We ran binary-encounter-Bethe (BEB) theory on Hartree-Fock orbitals with an ωB97M-V threshold on gaseous W(CO)4(CNMe) (name: tetracarbonyl(methyl isocyanide)tungsten) (remark: not checked against measurements; its ionization threshold is unsure; Hartree-Fock's electronic state may differ from DFT's) and found that its Maxwellian electron-impact ionization rate coefficient at Te = 2 eV is 1.8e-15 m³/s, its Maxwellian electron-impact ionization rate coefficient at Te = 3 eV is 8.5e-15 m³/s, its Maxwellian electron-impact ionization rate coefficient at Te = 5 eV is 3.8e-14 m³/s and its Maxwellian electron-impact ionization rate coefficient at Te = 10 eV is 1.6e-13 m³/s.
When P63mc GaN containing 1.2×10²¹ cm⁻³ of Mg_Ga substitutional defects (2.78% of Ga sites) (periodic neutral impurities, r2SCAN lattice of the undoped host, spin-orbit coupling neglected) is calculated with LAK on r2SCAN geometries (remark: the same calculation in HSE06 missed its lab check), the Drude optical mass parallel to c for the rigid valence bands of the undoped host with the same number of holes is 1.47 m₀ and the rigid-band in-plane (⊥ c) optical effective mass of the undoped host at the same hole density is 1.45 m₀.
We ran r2SCAN+rVV10 on single Pb atom on freestanding monolayer 1H-MoS2 with one Mo and three adjacent S atoms removed from the upper face (landing site for approach from below) and found that its Bader charge of Pb is 0.73 e, its μ_Pb (Hirshfeld) is 0.00 μB, its total magnetic moment is 0 μB, its shortest lead–sulfur distance is 2.82 Å and its shortest lead–molybdenum distance is 3.20 Å.
When a W-for-In substitution in ZnInGaO4 (R3m) (ordered structure, +3 charge state) is calculated with DFT (r2SCAN), the W-O bond length (3 nearest O atoms) is 1.90 Å, the force constant k of the W–O stretch (3 nearest O atoms) is 13.0 eV/Å², the distance from W to each of its 4th through 6th closest O neighbors is 2.00 Å and the k_stretch(W–O) for the 4th–6th nearest O is 4.5 eV/Å².
We ran DFT (LDA) on Al-doped m-HfO2 (P21/c), 12.5 cat% Al, with 3.12% compensating O vacancies (εxx = εyy = 0% referred to the polar phase's (111) plane, this phase's own lowest-energy orientation, one SQS realization, Hf28Al4O62) (remark: not checked against measurements) and found that its one third of the trace of the static dielectric tensor at fixed strain is 20.5, its strain-clamped static permittivity along the film normal, long axis at ~55° and twofold axis at ~55° to the normal, normal within its acute angle is 17.7, its mean high-frequency relative permittivity is 4.74, its lowest principal low-frequency permittivity at constant strain, electronic plus ionic is 14.9, its intermediate principal clamped static permittivity ε^S is 19.2 and its largest principal static relative permittivity ε^S is 27.5.
We ran rev-vdW-DF2//r2SCAN+rVV10 on Mo(C6H6)2 adsorbed on a full inhibitor layer of bis(dimethylamino)dimethylsilane (bound by SiMe2(NMe2)2 → SiC4H12N* + C2H6N*; 1.1 per nm²) on TiN(100) (clean surface) (1.78 nm² surface unit cell) (remark: not checked against measurements; a structure isn't fully relaxed; its electronic state is in doubt) and found that its E_ads of the molecule (negative = bound) is -0.60 eV.
When the gas-phase dissociative ionization e⁻ + Fe(acac) → Fe⁺ + acac + 2 e⁻ (acac: acetylacetonato) is calculated with PBE0-D3(BJ)//ωB97X-D3(BJ) (remark: not checked against measurements; a ground state's spin is unsure), the thermodynamic threshold (T = 0 K) is 11.19 eV.
When the reaction O-[C3H9Si]* + InMe3 → O-InMe2* + [C3H9Si]Me (InMe3 = trimethylindium) at a full inhibitor layer of (dimethylamino)trimethylsilane (bound by SiMe3(NMe2) + H* → SiC3H9* + C2H7N; 2.8 per nm²), less one molecule per cell, on a-SiO2 slab with 4.1 surface OH per nm² (1.45 nm² surface unit cell) is calculated with r2SCAN+rVV10 (remark: one patch of a glass that a learned potential made; the slab has a lower form), the Bader partial charge on the reacting O atom in the transition-state structure is -1.60 e, the Bader partial charge on the reacting Si atom in the transition-state structure is 2.94 e, the Bader partial charge on the reacting In atom in the transition-state structure is 1.41 e and the Bader partial charge on the reacting C atom in the transition-state structure is -0.65 e.
When a substitutional Zn dopant in c-Si (neutral charge state, spin moment 2 μB, defect density 1×10²⁰ cm⁻³) is calculated with r2SCAN + T-matrix and Boltzmann transport (remark: this method missed its lab check; leaves out scattering by the defect's spin or reorientation; rough, as its electronic state depends on the k-points; sensitive to a small gap between the defect's levels), the average phonon-defect scattering rate at 1 THz is 0.35 ns⁻¹, the average phonon-defect scattering rate at 1.5 THz is 2.1 ns⁻¹, the average phonon-defect scattering rate at 2 THz is 10 ns⁻¹, the average phonon-defect scattering rate at 3 THz is 340 ns⁻¹, the average phonon-defect scattering rate at 4 THz is 150 ns⁻¹ and the average phonon-defect scattering rate at 6 THz is 120 ns⁻¹.
We ran r2SCAN-D4//PBE0-D3(BJ) on the gas-phase reaction SiF3(StBu) → SiF3(SH) + Me2C=CH2 (remark: not checked against measurements) and found that its ΔH‡ (298 K), one step is 158.7 kJ mol⁻¹.
When In on Sn's site in rutile SnO2 (P42/mnm) (in its lowest form at each charge) is calculated with hybrid DFT (HSE06) (remark: the supercell may bias an open shell's anisotropy; not checked against measurements), the change in defect formation energy at -1.5% volumetric strain under hydrostatic deformation, charge state 0 is 110 meV, the change in defect formation energy at +1.5% volumetric strain under hydrostatic deformation, charge state 0 is -109 meV, the change in defect formation energy at -2% biaxial strain in the (001) plane for charge state 0 is 171 meV, the change in defect formation energy at +2% biaxial strain in the (001) plane for charge state 0 is -165 meV, the change in defect formation energy at -1% strain under uniaxial stress along [100], charge state 0 is 15 meV and the change in defect formation energy at +1% strain under uniaxial stress along [100], charge state 0 is -19 meV.
When one Fe atom on free-standing monolayer 1T-PtS2 with one S vacancy in the upper face is calculated with RPBE on r2SCAN+rVV10 geometries (remark: the same calculation in r2SCAN+rVV10 missed its lab check), the transition-state energy for penetration relative to the free atom is -1.40 eV and the ΔETS for passing through the sheet (ref. adatom on pristine sheet) is 0.26 eV.
We ran rev-vdW-DF2 on the reaction Al(acac)I2* → AlI2* + acac* on Al-terminated θ-CuAl2(001) (acac: acetylacetonate) (remark: this method missed its lab check; DFT didn't follow the whole path) and found that its transition-state energy referenced to the vapor-phase reactant is -1.31 eV.
When the reaction MeSH → CH3S* + H* (by C-H scission; MeSH = methanethiol) on clean (0001) facet of Ru (1.01 nm² surface unit cell) is calculated with r2SCAN+rVV10, the C–H separation at the saddle point for the bond that breaks is 1.43 Å and the lower bound on ν_imag of the transition state is 873 cm⁻¹.
When the reaction Zn* + 2 F* + 2 NMe3(g) → Zn vacancy + ZnF2(NMe3)2(g) at a top Zn atom (originally bonded to 4 F and 1 O) on surface-fluorinated wurtzite ZnO(10-10), θ(F) = 11.9 nm⁻² (surface unit cell of 1.34 nm²) is calculated with r2SCAN+rVV10 (remark: not checked against measurements; the surface is metastable, as it has a lower form), the net reaction energy per atom removed is 0.54 eV.
When an O atom (bonded to 4 In; 3.74 Å from the defect) at interstitial H (charge +1; as a hydroxyl; nearest metals In at 2.6 Å, In at 2.6 Å, In at 3.0 Å, In at 3.1 Å and In at 3.2 Å) in amorphous In-Ga-Zn-O (In:Ga:Zn = 10:1:1) is calculated with DFT (r2SCAN) (remark: not checked against measurements; a learned potential made the glass; includes a lasting rearrangement of the glass; without the cell's charged background, about 0.2 eV higher per unit of positive charge; with the core hole its sign may differ), the ΔEB(O 1s, initial state) with respect to the pristine-film O average is 0.66 eV and the O 1s binding energy shift without final-state effects, relative to the same atom in the absence of the defect is 0.41 eV.
When the reaction Ti(CH3)2(Cp)* → Ti(CH3)2* + (Cp)* on Al-terminated Al3Ti(110) is calculated with rev-vdW-DF2 (remark: this method missed its lab check; only an estimate, as no saddle converged), the activation energy from the adsorbed reactant is 1.19 eV.
We ran ωB97M-V/C-PCM//B3LYP-D4 on the aqueous cleavage of the Si-O bond of Si(OH)2-O in the ring Si(OH)2O(SiH2O)4 (a cluster model of SiO2) by acid hydrolysis with H3O⁺ (3 additional explicit water molecules, 1 M etchant, associative mechanism) (remark: this method missed its lab check; probably too high, as the hydronium must stay beside the bond) and found that its ΔG(separated reactants → product complex) at 25 °C is 61.6 kJ mol⁻¹.
When the A step (close-packed, with a square microfacet) on the (111) surface of Al3Sc (L12 structure, unreconstructed, one layer high, from the vicinal (223) surface with terraces 11.6 Å wide, second lowest-energy edge termination in PBEsol at midway chemical potentials, whose least coordinated atom is Al with 7 neighbours, with 0.33 fewer Sc atoms per period than the crystal and its terraces would have) is calculated with LDA on rescaled PBEsol geometries (remark: the same calculation in r2SCAN+rVV10 missed its lab check), the step-edge formation energy per repeat (Δμ at the centre of the window between the elemental limits) is 749 meV, the step line energy at the midpoint of the chemical potential range bounded by the pure elements is 131.1 meV/Å, the aluminum-rich step-edge formation energy per repeat (μ_Al at its pure-element value) is 417 meV and the scandium-rich step-edge formation energy per repeat (μ_Sc at its pure-element value) is 1081 meV.
We ran r2SCAN+rVV10 on the surface of monoclinic P21/c ZrO2 cut parallel to the (110) plane (with water at a chemical potential of -1.5 eV from a free molecule's energy at 0 K, lowest termination found) (remark: not checked against measurements) and found that its water coverage is 5.2 H2O per nm².
When a (Sc_Al)₂ complex at the 180° domain wall lying in the (21-30) plane of wurtzite AlN (IDB* domain wall, kink-to-kink distance 2½ cells, step carried by the kinks already present, charge 0, two-site defect at (0.333, 0.667, 0) and (-0.333, 0.333, 0.5) of the nonpolar parent unit cell, planar defect density of 1 per 82 Å² of wall) is calculated with LDA on r2SCAN+rVV10 geometries (remark: not checked against measurements), the Eb to the domain wall (positive if attractive) is 0.048 eV and the absolute energy difference between the two domains is 0.000 eV.
We ran RPBE//rev-vdW-DF2 on cod adsorbed on Si-terminated PtSi(011) (axes b < a < c) (cod: 1,5-cyclooctadiene) (remark: the same calculation in rev-vdW-DF2 missed its lab check on binding energies) and found that its harmonic-oscillator adsorption free energy at 10 Pa, 200 °C is 0.41 eV, its harmonic-oscillator adsorption free energy at 10 Pa, 300 °C is 0.70 eV and its harmonic-oscillator adsorption free energy at 10 Pa, 400 °C is 0.99 eV.
We ran DFT (r2SCAN) on N on O's site in amorphous In-Ga-Zn oxide (In:Ga:Zn = 1:3:2) (at an O site originally bonded to Ga at 1.79 Å, Zn at 1.94 Å, Zn at 2.10 Å, In at 2.41 Å) (remark: a learned potential made the glass; not checked against measurements, and a related check on crystals missed; a single hole may be bound too weakly; one site in one model; includes a lasting rearrangement of the glass) and found that its E_CBM - E(+1/0) is 0.75 eV and its E(+1/0) - E_VBM is 0.88 eV.
We ran r2SCAN+rVV10 on one Cr atom on free-standing monolayer 1H-WS2 with O in place of one S of the upper face (where it lands from above) and found that its Bader charge of Cr is 0.65 e, its μ_Cr (Hirshfeld) is 4.85 μB, its total magnetic moment is 6 μB, its shortest chromium–oxygen distance is 2.18 Å, its shortest chromium–sulfur distance is 2.54 Å and its shortest chromium–tungsten distance is 3.03 Å.
When Ge on N's site in β-Si3N4 (P63/m) (on the N site with 3 Si neighbours at a mean 1.74 Å, net spin 1 μB at charge -2 and 0 μB at charge -3) is calculated with hybrid DFT (HSE06) (remark: it has rearranged away from the named sites; one charge is never the lowest (negative U)), the generalized coordinate change ΔQ, charge states -2/-3 is 2.06 amu^½ Å and the maximum displacement of any atom between the q = -2 and q = -3 geometries is 0.18 Å.
We ran r2SCAN+rVV10 on a bilayer of WSSe (Se-W-S from the bottom) on WSe2 sliding from AbA BcB to AbA CaC stacking (bottom-up stacking notation, uppercase anions, strained into a commensurate 1×1 cell) (remark: not checked against measurements) and found that its AbA CaC interlayer binding energy is 21.25 meV Å⁻², its activation energy for sliding away from AbA CaC stacking is 13.55 meV per unit cell, its area-normalized sliding barrier from the AbA CaC state is 1.465 meV Å⁻², its sliding barrier (out of AbA BcB stacking) is 13.50 meV per unit cell and its interlayer τ_max (sliding from AbA CaC) is 391 MPa.
We ran LAK on r2SCAN geometries on an O atom (bonded to 4 Zn; 3.78 Å from the defect) at interstitial H (charge -1; as a hydroxyl; nearest metals In at 2.3 Å, Zn at 2.4 Å, Zn at 2.6 Å, In at 2.7 Å and Zn at 2.7 Å) in indium zinc oxide (amorphous, 1 In per 3 Zn) (remark: such values missed their lab check; a learned potential made the glass; it may ionize in a larger cell; metals trap two of the electrons, and in HSE06 such forms are almost never as stable as charge +1) and found that its NQCC C_Q for ¹⁷O is 5.23 MHz.
We ran HSE06-D3(BJ)//r2SCAN+rVV10 on the reaction SiH2Cl* + H* → SiH2* + HCl(g) (elimination from an adsorbed fragment; the group's Cl leaves with the other site's H) at neighbouring atoms of two dimers in one row (Ge-SiH2Cl and Ge-H) on otherwise H-covered Ge(001)-2×1 (2.56 nm² cell) (remark: not checked against measurements; the path's product lies well above the lowest) and found that its Ea,rev (from adsorbed products) is 0.06 eV and its overall energy barrier including desorption (largest rise from any state to a later one) is 2.99 eV.
When Mn substituting for Ni at the (101) twin boundary in MnP-type NiSi (substituting on the most compressed Ni site, one solute atom per 1.01 nm²) is calculated with DFT (r2SCAN) (remark: not checked against measurements), the energy change on moving the solute from a substitutional site in bulk NiSi to the segregation site is 0.61 eV.
We ran rev-vdW-DF2 on COOH* decomposition to CO* + OH* on an Si-terminated IrSi(011) slab with axes labelled so that b < a < c (remark: the saddle is mainly another motion than the bond's breaking) and found that its dTS(C-O), breaking bond is 1.38 Å, its magnitude of the imaginary vibrational wavenumber at the saddle point, slab kept rigid is 56 cm⁻¹, its q_Bader(ads) at the TS is -0.32 e and its ZPE correction to Ea,fwd is -0.04 eV.
When Mo(NH2)(HF)F2 bound to the (001) face of β-Mo2N terminated by both molybdenum and nitrogen is calculated with optB88-vdW//rev-vdW-DF2 (remark: the same calculation in rev-vdW-DF2 missed its lab check; some starts fell apart, so it may be short-lived), the ΔE_form (ref. Mo(s), HF(g), NH3(g), H2(g)) is -3.84 eV.
We ran DFT (r2SCAN) on the complex formed by a C antisite on the Si site and a Ge-for-Si substitution in 4H-SiC (P63mc) (4H polytype, charge 0, Cs symmetry, local vibrational mode: the 4th highest of 4, mainly a stretch of C-C, in a phonon gap) (remark: its lab check passed, but had no case like this) and found that its Δω_harm (¹²C→¹³C at defect C) is -3.4 cm⁻¹ and its harmonic frequency shift on substituting ¹³C for ¹²C at a neighbouring site 1.68 Å from the defect C atom is -12.1 cm⁻¹.